Computed values

antipolar orthorhombic (Pbca) HfO2 with Ba on 6.25% of the cation sites and Ta on 12.5% of the cation sites, stress-free, one quasi-random Hf26Ta4Ba2O64 cell; r²SCAN+rVV10; mean Bader charge of Ta 3.02 e; mean Bader charge of Hf 2.73 e; mean Bader charge of Ba 1.53 e; mean Bader charge of O -1.34 e
first TS of the aqueous GaF2(H2O)-OGa(OH)2(H2O) + H3PO4 reaction (Ga-O bond breaking, cluster model of Ga2O3), 3 further explicit waters, etchant at 1 mol/L, a path on which the metal first binds the new group; at this point: Ga-O forms; B3LYP-D4/C-PCM; magnitude of the imaginary frequency 71 cm-1; angle between the forming bond and the bond to the leaving group 86 degrees
amorphous In-Ga oxide (In:Ga = 3:1), In atom (bonded to 5 O; to 6 O without the defect; 3.61 Å from the defect) at an O vacancy (charge +2; the missing O was bonded to 2 In and 2 Ga; nearest metals Ga at 2.2 Å, Ga at 2.3 Å, In at 2.3 Å, In at 2.4 Å and Ga at 3.6 Å); LAK on r²SCAN geometries (remark: such values missed their lab check, which had only other elements; a learned potential made the glass); quadrupole coupling C_Q of ¹¹⁵In 292 MHz
Si(111), with one OH on each top Si atom, etch step (*Si)3Si(OH) + HF(g) + H2O(g) → (*Si)3SiF + H2O(g) + H2O(g) (HF replacing OH, with H2O as the proton's relay), 1.15 nm² cell; transition-state theory on HSE06-D3(BJ)//r²SCAN+rVV10 with a CCSD(T) cluster correction (remark: r2SCAN+rVV10 missed its lab check on barriers; a higher saddle may lie on the way; the products lie above the transition state); log10 of the rate constant of crossing the barrier in s⁻¹ (from the adsorbed state, 25 °C) -5.8; log10 of the rate constant of crossing the barrier in s⁻¹ (from the adsorbed state, 250 °C) 2.2; log10 of the rate constant of crossing the barrier in s⁻¹ (from the adsorbed state, 600 °C) 6.4
amorphous HfO2, reaction Hf-O + H2S → Hf-SH + H-O of one molecule with one Hf-O bond, at one 2.28 Å bond picked as typical, with the attacked Hf bonded to 8 O, and the leaving O to 4 Hf at angles of 90°, 97° and 100° to the bond; r²SCAN+rVV10 (remark: this method missed its lab check on reaction energies; a learned potential made the glass; other bonds change too; the search is unsure in glasses with a metal; the molecule falls apart with no barrier; includes a lasting rearrangement of the glass); reaction energy (from the free gas and the empty glass, negative if favourable) 4.38 eV
zinc-blende GaP (F-43m), Si on Ga's site next to a vacancy of Ga, charge -1, spin 1/2, about C1 symmetry, nucleus: P with 3 Ga at 2.31 to 2.33 Å, 3.63 Å from the atom with the most spin; DD-PBE0 on HSE06 geometries; net spin on the atom (in its Voronoi cell) 0.019 electrons
In2O3 (Ia-3) with Se on 1.04% of the O sites (4.8×10²⁰ cm⁻³), periodic array of neutral dopants, at the undoped r2SCAN lattice, no spin-orbit coupling; TASK on r²SCAN geometries (remark: not checked against measurements); calculated band gap of the undoped host 2.666 eV
aqueous reaction Ti(OSiH3)2(OH)-OSiH3 + H3PO4 (Ti–O cleavage, Ti silicate cluster model), with 3 extra explicit water molecules and 1 M etchant, route where the new group first attaches to the metal; PBE0-D3(BJ)/SMD//B3LYP-D4 (remark: this method missed its lab check; the change with temperature is unreliable; rough, as its top isn't a saddle; the metal has fewer neighbors than in many solids, so may react far more easily than its film; the metal may hold too few waters; ωB97M-V's barriers on metals are below measured ones; forms with a further bridge, which can be much lower, were left out); log10 of the Eyring rate per bond in s⁻¹ (80 °C, 1 mol/L of etchant) 7.3; log10 of the Eyring rate per bond in s⁻¹ (160 °C, 1 mol/L of etchant) 6.1
rutile GeO2 (P42/mnm), Ga on Ge's site next to Si on Ge's site, charge +1, spin 1, about Cs symmetry, nucleus: O with 1 Si at 1.83 Å and 2 Ge at 1.92 Å, 4.86 Å from the atom with the most spin, mean of 2 alike; DD-PBE0 on HSE06 geometries; isotropic ¹⁷O hyperfine coupling a -5.16 MHz; axial ¹⁷O hyperfine coupling b (A∥ = a + 2b) -5.19 MHz; quadrupole coupling eQVzz/h of ¹⁷O 7.22 MHz; net spin on the atom (in its Voronoi cell) 0.057 electrons
4H-SiC, As_Si–V_Si complex, hexagonal and quasi-cubic Si sites, net spin 3 μB at charge 0 and 2 μB at charge -1, metastable configuration at charge -1; DD-r²SCAN (remark: the same atoms are lower as another defect; the spin is unsure; from an extrapolated curve; such barriers missed their lab check, and real ones can be far lower); classical capture barrier from the configuration-coordinate curves (electron capture at charge 0) 2.38 eV
bilayer of GaSe-type Ga2SSe (S-Ga-Ga-Se from the bottom) on HfS2 in AbC BccB stacking, stacking listed bottom to top, anions in uppercase, layers strained to a common in-plane lattice constant; r²SCAN+rVV10 (remark: not checked against measurements); energy relative to AbC AbbA stacking 10.13 meV per unit cell; interlayer spacing between the facing atomic planes 3.171 Å; electrostatic potential step (vacuum above minus below) 218.4 mV; interlayer shear mode of rigid layers 12.6 cm-1; interlayer breathing mode of rigid layers 28.9 cm-1; electron transfer from the lower layer to the upper -0.23 ×10¹² cm⁻²
diamond (C), As_C–N_C complex, charge +1, spin 1/2, about Cs symmetry, nucleus: N with 2 C at 1.44 Å and 1 As at 1.71 Å, part of the defect, 2.05 Å from the atom with the most spin; HSE; principal ¹⁴N hyperfine value (smallest in size) 90.0 MHz; principal ¹⁴N hyperfine value (middle in size) 90.2 MHz; principal ¹⁴N hyperfine value (largest in size) 118 MHz; core-polarization part of the isotropic ¹⁴N hyperfine coupling -7.63 MHz
monoclinic ZrO2, point defect Tc_Zr, charge 0, spin 3/2, about C1 symmetry, nucleus: O with 1 Tc at 2.02 Å and 2 Zr at 2.12 to 2.18 Å, 2.02 Å from the atom with the most spin; DD-PBE0 on HSE06 geometries; isotropic ¹⁷O hyperfine coupling a 0.26 MHz; axial ¹⁷O hyperfine coupling b (A∥ = a + 2b) 2.83 MHz; quadrupole coupling eQVzz/h of ¹⁷O -3.78 MHz; net spin on the atom (in its Voronoi cell) 0.091 electrons
HfC (Fm-3m), Rh impurity, chemical potentials bounded by the elemental phases or spontaneous vacancy formation, competing compounds not considered; RPBE on r²SCAN geometries (remark: not checked against measurements); equilibrium activation energy of diffusion as an interstitial, from its most stable site (Hf-rich) 5.11 eV; equilibrium activation energy of diffusion as an interstitial, from its most stable site (C-rich) 6.23 eV
CoSi2(111) (bare, Si-Co-Si termination), surface Si atom (bonded to 4 Co and 2 Si, and to Nb of the adsorbate; 1.6 Å below the adsorbate-free surface's top heavy atom) beside reacted NbCl5 (split into Cl3Nb (on Co and Si) and 2 × Cl (on Si)), adsorption density 0.91 nm⁻²; PBEsol ΔSCF on r²SCAN+rVV10 geometries (remark: its lab check passed, but had no case like this; other products may be lower); core-level Si 2p3/2 binding energy (from the Fermi level, calibrated to one measured line) 99.50 eV; core-level Si 2p3/2 binding-energy shift (relative to the substrate's own line) -0.08 eV
reaction Pt(CH2)(CH3)(cod)* → Pt(CH3)(cod)* + CH2* on Pt(111), cod: 1,5-cyclooctadiene; RPBE//rev-vdW-DF2 (remark: an adsorbate's ring lies on the surface, and has nearly left its metal); activation barrier from the adsorbed reactant 0.24 eV
2H-AlN, point defect Pt_Al, charge 0, spin 3/2, about C3v symmetry, nucleus: N with 3 Al at 1.87 Å and 1 Pt at 2.10 Å, 2.1 Å from the atom with the most spin; r²SCAN on HSE06 geometries; quadrupole coupling eQVzz/h of ¹⁴N 2.52 MHz; net spin on the atom (in its Voronoi cell) 0.267 electrons
ordered Mg0.125Zn0.875Se (F-43m), point defect F_Se, site 16e of an ordered alloy, neighbours 3×Zn and 1×Mg, ⟨d⟩ = 2.47 Å; DD-RSH-CAM (remark: this method missed its lab check); transition level above valence band (+1/-1) 2.52 eV; transition level below conduction band (+1/-1) 0.68 eV
surface step CH3OH* + O* → CH3O* + OH* on an Ru(0001) slab carrying 5.9 preadsorbed O atoms per nm², lateral cell area: 1.02 nm²; RPBE//rev-vdW-DF2; activation barrier from the separately adsorbed reactants 0.44 eV; reverse activation barrier from the separately adsorbed products 0.00 eV; energy of the transition state less that on the clean surface, both relative to the gas 0.40 eV
single interstitial Nb atom in a-Ru80P20, geometry-optimized from the largest cavities, site average; RPBE on r²SCAN geometries (remark: the same calculation in r2SCAN missed its lab check; a learned potential made the glass; other atoms move most in some hops; single hops understate the barrier to diffusion); barrier of the easiest single hop 1.39 eV
hydroxylated rutile SnO2 (110) surface with terminal and bridging OH densities of 4.7 and 4.7 nm⁻² respectively, reaction O-H* + InCp → O-In* + CpH (first ligand exchange), lateral cell area of 1.29 nm²; r²SCAN+rVV10 (remark: not checked against measurements; a bond of the adsorbed molecule has already changed; sensitive to the slab's thickness); adsorption energy before reaction (negative if bound) -1.29 eV
C-doped InAlP2 (P-4m2, 3.12% of In sites substituted, 3.4×10²⁰ cm⁻³), ordered alloy, periodic array of neutral dopants, at the undoped r2SCAN lattice, a competing form, site symmetry -42m; r²SCAN (remark: not checked against measurements); energy relative to the preferred form with site symmetry m 0.21 eV; mean nearest-neighbor distance of C 2.057 Å; displacement of C from the lattice site 0.00 Å; magnetic moment per dopant 0.18 μB
siloxane-reconstructed bare α-quartz SiO2(0001) after addition of HF at 7.0 nm⁻², recoil ejection of H2O from the surface, outward-normal kick to the whole H2O, not covalently bound, O 0.60 Å below the topmost atom, 1.44 nm² surface cell at 0 K; r²SCAN+rVV10 on r²SCAN geometries (remark: not checked against measurements); frozen-atom removal energy (to take neutral H2O far away with every atom frozen) 0.88 eV
fluorinated β-Ga2O3 (010) surface with an F coverage of 11.6 nm⁻², ligand transfer F* + SiCl2(CH3)2 → Cl* + SiFCl(CH3)2, which hands Cl to a top Ga atom (originally bonded to 3 F and 2 O), A = 1.37 nm² per surface cell; rev-vdW-DF2//r²SCAN+rVV10 (remark: r2SCAN+rVV10 missed its lab check on barriers; the surface is metastable, as it has a lower form); activation barrier (from the adsorbed state) 0.20 eV; transition-state energy (relative to the separated reactants) -0.55 eV; reverse barrier (from the adsorbed products) 0.43 eV
WS2 monolayer, one impact of a neutral 5 eV H atom, along the surface normal, projectile path 0.49 Å from S at the top and 1.42 Å from W 1.6 Å down from the top, 0 K slab, depths from the highest atom of the host, negative above it; r²SCAN molecular dynamics (remark: one trajectory, not a mean); gain in potential energy (at 75.2 fs) 0.25 eV
fluorinated α-phase Al2O3(0001) with 10.2 F per square nanometre, reaction Al* + 3 F* + 2 THF(g) → Al vacancy + AlF3(THF)2(g) at a top Al atom (originally bonded to 3 F and 3 O), after surface restructuring, in a cell of 1.37 nm²; rev-vdW-DF2//r²SCAN+rVV10 (remark: not checked against measurements; the surface has many rebuilt forms, and lower ones may exist); overall reaction energy per atom removed 1.82 eV
a bilayer of α-In2Se3-type In2S3 (fourfold side down) on α-In2Se3-type In2S3 (fourfold side up) with its upper layer shifted 5/12 of the cell's long diagonal from AcBbA AbBcA stacking, at -2% biaxial strain, sites lettered from the bottom, anions in capitals, AcBbA BcCaB is at 1/3; r²SCAN+rVV10 (remark: not checked against measurements; a layer's own planes slip at some shifts, so it may keep its form only by symmetry); energy relative to AcBbA BcCaB stacking 7.94 meV per unit cell; interlayer spacing between the facing atomic planes 3.106 Å; electrostatic potential step (vacuum above minus below) 7.4 mV
a-In–Ga–Zn–O with cation ratio In:Ga:Zn = 1:1:4, O atom (bonded to 1 Ga and 3 Zn; 3.11 Å from the defect) at an O vacancy (charge 0; the missing O was bonded to 2 Ga and 2 Zn; nearest metals Ga at 1.5 Å, Ga at 1.6 Å, Zn at 2.5 Å, Zn at 2.8 Å and Zn at 3.3 Å); r²SCAN (remark: not checked against measurements; a learned potential made the glass; includes a lasting rearrangement of the glass; with the core hole its sign may differ); initial-state O 1s binding-energy shift (relative to its element's mean in the defect-free film) 0.24 eV; initial-state O 1s binding-energy shift (relative to the same atom without the defect) -0.24 eV
β-ZrF4(100) with one additional formula unit of ZrF4, reaction Zr* + 4 F* + 2 CH3CN(g) → ZrF4(CH3CN)2(g) at the added Zr atom (originally bonded to 6 F), A = 1.54 nm² per surface cell; RPBE//r²SCAN+rVV10 (remark: not checked against measurements); overall reaction energy per atom removed -0.83 eV
OsAl (Pm-3m), interstitial I, most stable site, I takes a site of Al and pushes that atom out, I next to 8 Os and 7 Al, host Al displaced off the lattice sites, I taken from HI with release of H2; r²SCAN (remark: not checked against measurements; the lowest interstitial has a host atom off its site, which may take a high barrier to reach; the small cell strains the interstitial, raising its energy); solution energy (without zero-point energy) 10.50 eV; solution energy (with zero-point energy) 10.52 eV
O-site Cl in amorphous In-Ga mixed oxide ([In]:[Ga] = 1:2); r²SCAN (remark: a learned potential made the glass; not checked against measurements); standard deviation over sites of the Fermi level, counted upwards from the conduction band minimum, at which the ion takes two electrons and parts into a neutral O vacancy and a distant ion (charge +1) 0.38 eV
cleavage of the Ta–O bond by HBr in water for the TaO(OH)2-OTaO(OH)2 cluster model of Ta2O5, explicit solvation by 3 extra waters, 1 molar etchant in preassociated form, bond from metal to entering group formed first; ωB97M-V/C-PCM//B3LYP-D4 (remark: this method missed its lab check; the metal has fewer neighbors than in many solids, so may react far more easily than its film; the metal may hold too few waters; ωB97M-V's barriers on metals are below measured ones; forms with a further bridge, which can be much lower, were left out); log10 of the Eyring rate per bond in s⁻¹ (25 °C, 1 mol/L of preassociated etchant) -1.1